| crystal | symmetry | case | theory | remark | result |
|---|---|---|---|---|---|
| olivine-type MgAl2S4 | - | interstitial H atom, in the growth that favours it most | r2SCAN with HSE06 band edges | - | formation energy with Fermi level in mid gap 1.72 eV |
| β-Ga2O3 | - | Ag interstitial migration, charge state +1 | r2SCAN meta-GGA | this method missed its lab check | migration barrier (along [0 1 0]) 0.10 eV |
| baddeleyite-type HfO2 | - | Mg substitutional on Hf adjacent to a Sr substitutional on Hf | HSE06 hybrid DFT | the host may rearrange around Mg_Hf–Sr_Hf(+1); a lower state of Mg_Hf–Sr_Hf(+1) may be missing; the host may rearrange around Mg_Hf(+1); the host may rearrange around Sr_Hf(0) | binding energy (positive if they attract) (Mg_Hf(+1) + Sr_Hf(0) → Mg_Hf–Sr_Hf(+1)) 1.40 eV |
| LaPd2Si2 | I4/mmm | (001) surface, ending in half a plane of La over Si | r2SCAN meta-GGA | - | work function 2.33 eV |
| Ge2Te2S | No. 36 | (0 0 1) face, top layer Te (out of TeS), then Ge and, on the other side, top layer Ge, then S (out of TeS) and Te | r2SCAN+rVV10 | - | mean surface energy 0.41 J/m²; mean tensile surface stress averaged over directions 0.1 N/m |
| Gd0.25La1.75Sn2O7 | Fd-3m | random alloy | r2SCAN meta-GGA | - | volume 13.9 Å³ per atom |
| Be2PN3 | No. 36 | vacancy on the N sublattice, site 8b at 0.16 0.17 0.38 | DD-RSH-CAM | further charges may be stable | transition level above valence band (-1/-3) 5.55 eV; transition level below conduction band (-1/-3) 1.76 eV |
| anatase TiO2 | No. 141 | Hf interstitial migration, charge state +4 | r2SCAN meta-GGA | - | migration barrier (in all three dimensions) 1.99 eV |
| ZrCu12 | No. 139 | Cu_Zr + Zr_Cu antisite pair, charge: 0 | r2SCAN meta-GGA | - | energy to exchange two nearby atoms 1.98 eV |
| Pb4ZrTi3O12 | No. 107 | neutral vacancy on the Pb sublattice, Pb-rich | r2SCAN meta-GGA | - | defect formation energy 4.34 eV |
| C12H22CaO14 | No. 5 | (2 0 1) face, top layer H (out of HO), then O, HO (out of H3O), H2C2, 2 H (out of H3O), HC2, O (out of HO) and O, from the bulk band edges | HSE06 hybrid DFT | - | ionization potential 8.46 eV |
| ZnMnAl4Se8 | P-4 | (110) surface, ending in ZnAlSe2 (out of ZnMnAl2Se4) over Al2Se4, from the bulk band edges | HSE06 hybrid DFT | - | ionization potential 6.99 eV |